Within r2SCAN+rVV10, SrZrGe2O7 (space group P21/c) (remark: with most of the surface rearranged) is found to have a surface energy weighted by Wulff facet area fractions of 1.14 J m⁻², a percentage area of the main crystallographic form in the equilibrium habit of 28 %, a flatness of the Wulff polyhedron of 1.14, an elongation of the Wulff polyhedron of 1.16, a particle sphericity from the Wulff construction of 0.902 and a nanoparticle formation energy (size 5 nm) of -2.572 eV/atom.